Relaxed structures from a DFT study of W on Si's site at the C core of the Lomer edge dislocation in SiC (F-43m)

They can include metastable forms and reference structures, such as a clean host or a free molecule. Learned potentials proposed many of the starting structures, and made any amorphous part.

The defect in the dipole's cell (C280Si279W, charge -2, net moment 2 μB), relaxed in r2SCAN:
560
Lattice="15.3561 -15.482 -1.5404 15.3562 15.482 1.5401 0 0 12.3218" pbc="T T T"
Si 15.338 -13.813 0.001
C 16.983 -12.719 0.001
C 13.968 -12.62 0.001
Si 15.759 -9.388 0.001
Si 18.835 -9.441 0.001
Si 12.75 -9.307 0
Si 9.731 -9.207 0
C 20.435 -8.356 0.001
C 14.287 -8.255 0.001
C 17.321 -8.301 0.001
C 8.19 -8.194 0
C 11.274 -8.205 0
Si 6.648 -5.16 0
Si 9.727 -5.159 0
Si 12.738 -5.067 0
Si 15.738 -4.986 0.001
Si 18.823 -4.953 0.001
Si 21.96 -4.894 -0.001
Si 25.111 -4.892 -0.001
C 8.187 -4.175 0
C 5.176 -4.058 0.001
C 11.197 -4.056 0
C 14.167 -3.905 0
C 17.218 -3.86 0
C 20.337 -3.797 0
C 26.741 -3.797 -0.001
C 23.532 -3.706 -0.002
Si 7.037 -1.037 0
Si 9.338 -1.035 0
Si 4.174 -0.675 0
Si 12.201 -0.674 0
Si 1.117 -0.58 0
Si 15.25 -0.583 0
Si 18.345 -0.521 0.001
Si 28.709 -0.507 0.005
Si 21.508 -0.38 -0.009
Si 25.472 -0.418 -0.027
C 15.059 -14.898 1.539
Si 17.133 -11.625 1.543
C 18.765 -10.56 1.542
C 15.679 -10.478 1.544
Si 8.188 -7.182 1.54
Si 11.275 -7.183 1.541
Si 14.294 -7.188 1.543
Si 17.331 -7.188 1.542
Si 20.436 -7.203 1.542
Si 23.541 -7.209 1.54
C 6.64 -6.175 1.54
C 9.735 -6.174 1.54
C 12.78 -6.115 1.541
C 15.793 -6.078 1.542
C 18.87 -6.077 1.542
C 21.986 -6.043 1.541
Si 8.187 -3.172 1.54
Si 5.247 -3.014 1.54
Si 11.126 -3.013 1.54
Si 14.044 -2.818 1.541
Si 17.095 -2.757 1.541
Si 20.246 -2.669 1.542
Si 26.814 -2.676 1.539
Si 23.511 -2.554 1.541
C 6.769 -2.048 1.54
C 9.602 -2.047 1.54
C 3.925 -1.758 1.541
C 12.447 -1.757 1.54
C 15.467 -1.67 1.54
C 18.558 -1.615 1.541
C 28.506 -1.606 1.54
C 21.759 -1.483 1.541
C 25.273 -1.51 1.54
Si 6.239 1.436 1.541
Si 10.145 1.435 1.539
Si 3.056 1.6 1.541
Si 13.33 1.598 1.539
Si 16.42 1.661 1.54
Si 19.449 1.754 1.541
W 25.084 1.783 1.543
Si 27.718 1.824 1.539
Si 22.307 2.059 1.541
C 8.187 2.408 1.54
C 4.784 2.655 1.542
C 11.597 2.656 1.538
C 14.766 2.758 1.539
C 17.825 2.828 1.539
C 20.734 3.032 1.541
C 26.512 3.192 1.541
C 23.638 3.257 1.54
Si 6.624 5.942 1.541
Si 9.752 5.94 1.54
Si 12.901 6.036 1.539
Si 15.983 6.081 1.539
Si 18.997 6.156 1.54
Si 22.013 6.261 1.541
C 8.188 7.106 1.54
C 11.298 7.126 1.539
C 14.417 7.176 1.539
C 17.457 7.215 1.54
C 20.469 7.266 1.541
Si 18.994 10.41 1.541
Si 12.903 10.527 1.54
Si 15.993 10.493 1.54
C 14.509 11.625 1.541
C 17.563 11.576 1.541
Si 14.092 -11.541 1.551
C 12.705 -10.343 1.559
Si 15.312 -13.815 3.081
C 16.968 -12.722 3.081
C 13.917 -12.642 3.081
Si 15.757 -9.387 3.085
Si 18.834 -9.442 3.083
Si 12.751 -9.3 3.092
Si 9.728 -9.2 3.085
C 20.434 -8.356 3.082
C 14.287 -8.251 3.088
C 17.32 -8.301 3.083
C 8.186 -8.192 3.082
C 11.272 -8.201 3.084
Si 6.647 -5.16 3.08
Si 9.726 -5.158 3.08
Si 12.738 -5.067 3.081
Si 15.737 -4.985 3.082
Si 18.823 -4.952 3.082
Si 21.959 -4.894 3.083
Si 25.111 -4.892 3.081
C 8.186 -4.175 3.08
C 5.175 -4.058 3.081
C 11.197 -4.056 3.08
C 14.167 -3.904 3.081
C 17.218 -3.86 3.082
C 20.337 -3.797 3.082
C 26.741 -3.797 3.081
C 23.532 -3.706 3.083
Si 7.037 -1.037 3.081
Si 9.338 -1.035 3.08
Si 4.174 -0.675 3.081
Si 12.201 -0.674 3.08
Si 1.116 -0.581 3.081
Si 15.25 -0.582 3.08
Si 18.345 -0.52 3.081
Si 28.709 -0.507 3.074
Si 21.508 -0.38 3.091
Si 25.471 -0.42 3.107
C 5.894 0.377 3.081
C 10.48 0.377 3.079
C 2.795 0.517 3.082
C 13.578 0.517 3.079
C 16.662 0.577 3.08
C 19.746 0.669 3.081
C 27.305 0.712 3.069
C 22.673 1.048 3.118
Si 8.188 3.58 3.08
Si 4.912 3.763 3.082
Si 11.468 3.763 3.079
Si 14.608 3.85 3.079
Si 17.66 3.913 3.079
Si 20.62 4.087 3.077
Si 26.503 4.147 3.098
Si 23.575 4.252 3.07
C 6.597 4.781 3.081
C 9.778 4.78 3.079
C 12.971 4.921 3.078
C 16.069 4.991 3.079
C 19.062 5.101 3.079
C 22.036 5.247 3.074
C 25.078 5.279 3.088
Si 11.292 8.277 3.079
Si 14.403 8.287 3.079
Si 17.442 8.284 3.08
Si 20.461 8.291 3.079
C 9.739 9.44 3.08
C 12.861 9.404 3.079
C 15.941 9.4 3.08
C 18.954 9.362 3.08
Si 14.622 12.729 3.08
Si 17.684 12.663 3.08
C 16.257 13.814 3.081
C 24.244 0.97 3.224
C 15.064 -14.902 4.621
Si 14.075 -11.557 4.623
Si 17.125 -11.628 4.622
C 18.76 -10.561 4.622
C 15.666 -10.485 4.622
C 12.677 -10.368 4.622
Si 8.185 -7.18 4.621
Si 11.273 -7.179 4.622
Si 14.294 -7.185 4.625
Si 17.33 -7.188 4.623
Si 20.435 -7.204 4.623
Si 23.541 -7.21 4.621
C 6.638 -6.174 4.621
C 9.732 -6.173 4.621
C 12.779 -6.113 4.622
C 15.793 -6.077 4.624
C 18.869 -6.077 4.623
C 21.986 -6.044 4.623
Si 8.187 -3.172 4.621
Si 5.248 -3.015 4.621
Si 11.127 -3.012 4.62
Si 14.045 -2.817 4.621
Si 17.098 -2.755 4.622
Si 20.25 -2.672 4.625
Si 26.831 -2.682 4.627
Si 23.526 -2.552 4.626
C 6.769 -2.048 4.621
C 9.603 -2.047 4.62
C 3.926 -1.758 4.621
C 12.448 -1.757 4.62
C 15.469 -1.67 4.621
C 18.563 -1.614 4.622
C 28.517 -1.605 4.616
C 21.767 -1.493 4.626
C 25.316 -1.514 4.644
Si 6.236 1.436 4.621
Si 10.144 1.435 4.62
Si 3.048 1.6 4.622
Si 13.328 1.598 4.619
Si 16.413 1.661 4.621
Si 19.43 1.756 4.622
Si 27.645 1.771 4.624
Si 22.237 2.084 4.636
C 8.185 2.409 4.62
C 4.779 2.655 4.622
C 11.596 2.656 4.618
C 14.762 2.759 4.619
C 17.812 2.83 4.62
C 20.692 3.05 4.627
C 26.377 3.054 4.618
C 23.538 3.314 4.628
Si 6.623 5.942 4.622
Si 9.751 5.94 4.62
Si 12.9 6.036 4.619
Si 15.981 6.081 4.619
Si 18.994 6.157 4.618
Si 22.009 6.263 4.614
C 8.187 7.106 4.621
C 11.297 7.126 4.619
C 14.416 7.176 4.619
C 17.455 7.215 4.619
C 20.466 7.267 4.617
Si 18.993 10.409 4.62
Si 12.903 10.527 4.62
Si 15.993 10.493 4.619
C 14.508 11.625 4.619
C 17.563 11.576 4.62
Si 24.82 2.075 4.658
Si 15.313 -13.817 6.162
C 16.968 -12.723 6.162
C 13.916 -12.647 6.162
Si 15.751 -9.392 6.162
Si 18.83 -9.443 6.162
Si 12.738 -9.313 6.161
Si 9.726 -9.203 6.161
C 20.432 -8.357 6.162
C 14.278 -8.26 6.162
C 17.316 -8.304 6.162
C 8.185 -8.192 6.161
C 11.269 -8.203 6.161
Si 6.646 -5.16 6.161
Si 9.726 -5.157 6.161
Si 12.738 -5.065 6.161
Si 15.739 -4.983 6.162
Si 18.824 -4.952 6.163
Si 21.963 -4.894 6.163
Si 25.116 -4.893 6.162
C 8.185 -4.175 6.161
C 5.175 -4.058 6.162
C 11.197 -4.055 6.161
C 14.168 -3.903 6.161
C 17.22 -3.858 6.162
C 20.34 -3.798 6.164
C 26.749 -3.803 6.164
C 23.539 -3.705 6.164
Si 7.038 -1.037 6.161
Si 9.338 -1.035 6.161
Si 4.176 -0.675 6.162
Si 12.203 -0.674 6.161
Si 1.122 -0.581 6.161
Si 15.254 -0.583 6.161
Si 18.356 -0.521 6.162
Si 28.728 -0.514 6.16
Si 21.549 -0.376 6.163
Si 25.534 -0.376 6.169
C 5.895 0.377 6.162
C 10.48 0.377 6.16
C 2.796 0.516 6.162
C 13.579 0.517 6.159
C 16.666 0.577 6.16
C 19.761 0.672 6.161
C 27.325 0.679 6.161
C 22.728 1.06 6.169
C 24.363 1.06 6.187
Si 8.187 3.579 6.161
Si 4.908 3.763 6.162
Si 11.467 3.763 6.159
Si 14.605 3.85 6.159
Si 17.653 3.915 6.16
Si 20.603 4.099 6.163
Si 26.476 4.106 6.163
Si 23.541 4.287 6.163
C 6.595 4.78 6.162
C 9.777 4.78 6.16
C 12.969 4.921 6.159
C 16.065 4.993 6.16
C 19.05 5.109 6.162
C 22.012 5.268 6.161
C 25.071 5.273 6.162
Si 11.292 8.276 6.16
Si 14.402 8.287 6.159
Si 17.441 8.285 6.159
Si 20.459 8.291 6.158
C 9.74 9.44 6.161
C 12.862 9.404 6.159
C 15.94 9.4 6.159
C 18.953 9.362 6.159
Si 14.627 12.728 6.158
Si 17.686 12.662 6.161
C 16.261 13.814 6.161
C 15.064 -14.902 7.703
Si 14.075 -11.557 7.7
Si 17.125 -11.628 7.702
C 18.76 -10.561 7.703
C 15.666 -10.485 7.702
C 12.677 -10.368 7.7
Si 8.185 -7.18 7.702
Si 11.273 -7.179 7.7
Si 14.294 -7.185 7.698
Si 17.33 -7.188 7.701
Si 20.436 -7.204 7.702
Si 23.542 -7.21 7.701
C 6.638 -6.175 7.702
C 9.733 -6.173 7.701
C 12.779 -6.113 7.7
C 15.793 -6.077 7.7
C 18.869 -6.078 7.702
C 21.987 -6.045 7.702
Si 8.187 -3.172 7.702
Si 5.248 -3.015 7.702
Si 11.127 -3.012 7.701
Si 14.046 -2.817 7.702
Si 17.1 -2.755 7.702
Si 20.255 -2.669 7.703
Si 26.83 -2.675 7.7
Si 23.536 -2.544 7.702
C 6.77 -2.048 7.701
C 9.603 -2.047 7.701
C 3.927 -1.758 7.702
C 12.448 -1.757 7.701
C 15.47 -1.67 7.701
C 18.566 -1.614 7.702
C 28.524 -1.61 7.701
C 21.775 -1.488 7.702
C 25.315 -1.492 7.701
Si 6.236 1.437 7.702
Si 10.144 1.435 7.7
Si 3.048 1.6 7.702
Si 13.328 1.598 7.7
Si 16.415 1.661 7.701
Si 19.434 1.756 7.701
Si 27.649 1.763 7.701
Si 22.254 2.082 7.702
Si 24.833 2.085 7.702
C 8.185 2.409 7.701
C 4.778 2.654 7.703
C 11.596 2.656 7.699
C 14.762 2.759 7.699
C 17.814 2.83 7.7
C 20.701 3.046 7.702
C 26.386 3.053 7.701
C 23.543 3.322 7.702
Si 6.622 5.941 7.702
Si 9.751 5.939 7.7
Si 12.899 6.036 7.699
Si 15.979 6.082 7.7
Si 18.988 6.162 7.701
Si 22 6.274 7.702
C 8.186 7.105 7.701
C 11.297 7.126 7.7
C 14.415 7.176 7.699
C 17.451 7.219 7.701
C 20.459 7.274 7.702
Si 18.994 10.408 7.701
Si 12.907 10.524 7.702
Si 15.994 10.493 7.7
C 14.511 11.624 7.7
C 17.565 11.575 7.701
Si 15.312 -13.815 9.242
C 16.968 -12.722 9.243
C 13.917 -12.642 9.242
Si 15.757 -9.388 9.239
Si 18.834 -9.442 9.242
Si 12.751 -9.3 9.231
Si 9.728 -9.2 9.238
C 20.434 -8.357 9.242
C 14.287 -8.251 9.235
C 17.32 -8.302 9.241
C 8.186 -8.191 9.241
C 11.272 -8.201 9.238
Si 6.648 -5.16 9.242
Si 9.727 -5.158 9.242
Si 12.739 -5.067 9.241
Si 15.738 -4.985 9.241
Si 18.824 -4.953 9.242
Si 21.963 -4.894 9.24
Si 25.116 -4.893 9.24
C 8.186 -4.175 9.242
C 5.176 -4.058 9.242
C 11.197 -4.056 9.241
C 14.167 -3.904 9.242
C 17.219 -3.86 9.242
C 20.339 -3.798 9.241
C 26.749 -3.803 9.237
C 23.539 -3.705 9.239
Si 7.038 -1.037 9.242
Si 9.338 -1.035 9.241
Si 4.176 -0.675 9.242
Si 12.203 -0.674 9.241
Si 1.122 -0.58 9.242
Si 15.254 -0.583 9.242
Si 18.356 -0.521 9.242
Si 28.728 -0.514 9.242
Si 21.55 -0.377 9.241
Si 25.534 -0.376 9.234
C 5.895 0.377 9.242
C 10.48 0.377 9.24
C 2.796 0.516 9.243
C 13.58 0.516 9.24
C 16.666 0.577 9.241
C 19.761 0.672 9.241
C 27.325 0.678 9.242
C 22.728 1.061 9.235
C 24.363 1.06 9.217
Si 8.187 3.579 9.241
Si 4.908 3.763 9.243
Si 11.467 3.763 9.239
Si 14.605 3.85 9.24
Si 17.653 3.915 9.241
Si 20.603 4.099 9.241
Si 26.476 4.106 9.24
Si 23.541 4.287 9.241
C 6.595 4.78 9.242
C 9.777 4.78 9.24
C 12.97 4.921 9.239
C 16.065 4.993 9.24
C 19.05 5.109 9.24
C 22.012 5.268 9.242
C 25.071 5.273 9.24
Si 11.294 8.275 9.24
Si 14.404 8.286 9.241
Si 17.441 8.285 9.242
Si 20.459 8.291 9.245
C 9.742 9.438 9.241
C 12.865 9.401 9.24
C 15.941 9.401 9.242
C 18.953 9.362 9.243
Si 14.63 12.725 9.241
Si 17.687 12.662 9.241
C 16.264 13.813 9.242
Si 24.82 2.076 10.746
C 15.059 -14.898 10.785
Si 17.133 -11.626 10.782
Si 14.092 -11.541 10.772
C 18.765 -10.56 10.783
C 15.679 -10.478 10.78
C 12.705 -10.343 10.764
Si 8.188 -7.182 10.783
Si 11.275 -7.183 10.781
Si 14.294 -7.188 10.78
Si 17.331 -7.188 10.782
Si 20.436 -7.204 10.782
Si 23.541 -7.21 10.781
C 6.64 -6.175 10.783
C 9.735 -6.174 10.782
C 12.78 -6.115 10.781
C 15.793 -6.079 10.782
C 18.87 -6.077 10.782
C 21.987 -6.044 10.781
Si 8.188 -3.172 10.782
Si 5.248 -3.015 10.782
Si 11.127 -3.012 10.782
Si 14.045 -2.818 10.782
Si 17.098 -2.756 10.782
Si 20.25 -2.672 10.78
Si 26.83 -2.682 10.774
Si 23.526 -2.552 10.777
C 6.77 -2.048 10.782
C 9.603 -2.047 10.782
C 3.926 -1.758 10.782
C 12.448 -1.757 10.781
C 15.469 -1.67 10.782
C 18.563 -1.615 10.782
C 28.516 -1.605 10.785
C 21.767 -1.493 10.778
C 25.315 -1.515 10.759
Si 6.236 1.437 10.782
Si 10.144 1.435 10.781
Si 3.048 1.6 10.783
Si 13.328 1.598 10.78
Si 16.413 1.661 10.781
Si 19.43 1.756 10.781
Si 27.645 1.771 10.779
Si 22.237 2.083 10.768
C 8.185 2.409 10.781
C 4.779 2.655 10.783
C 11.596 2.656 10.779
C 14.762 2.759 10.78
C 17.812 2.83 10.78
C 20.692 3.05 10.777
C 26.377 3.054 10.784
C 23.538 3.314 10.776
Si 6.623 5.941 10.782
Si 9.752 5.939 10.781
Si 12.9 6.035 10.78
Si 15.982 6.081 10.781
Si 18.995 6.157 10.785
Si 22.009 6.263 10.789
C 8.187 7.105 10.781
C 11.298 7.126 10.781
C 14.417 7.176 10.781
C 17.455 7.216 10.783
C 20.466 7.267 10.786
Si 18.994 10.409 10.783
Si 12.907 10.524 10.779
Si 15.994 10.493 10.782
C 14.511 11.624 10.783
C 17.564 11.576 10.783
C 24.246 0.97 12.181
C 5.894 0.377 12.323
C 10.48 0.377 12.321
C 2.795 0.517 12.323
C 13.578 0.516 12.32
C 16.662 0.577 12.321
C 19.746 0.669 12.32
C 27.306 0.712 12.333
C 22.673 1.047 12.286
Si 8.189 3.58 12.322
Si 4.912 3.763 12.323
Si 11.468 3.763 12.32
Si 14.608 3.85 12.321
Si 17.66 3.913 12.322
Si 20.62 4.087 12.327
Si 26.503 4.147 12.305
Si 23.575 4.253 12.333
C 6.597 4.78 12.323
C 9.778 4.78 12.321
C 12.971 4.921 12.32
C 16.069 4.991 12.321
C 19.062 5.101 12.324
C 22.036 5.247 12.329
C 25.078 5.279 12.315
Si 11.293 8.276 12.321
Si 14.403 8.287 12.321
Si 17.443 8.284 12.323
Si 20.461 8.291 12.324
C 9.74 9.44 12.321
C 12.862 9.404 12.321
C 15.942 9.4 12.322
C 18.954 9.362 12.323
Si 14.627 12.728 12.324
Si 17.686 12.662 12.322
C 16.261 13.814 12.323
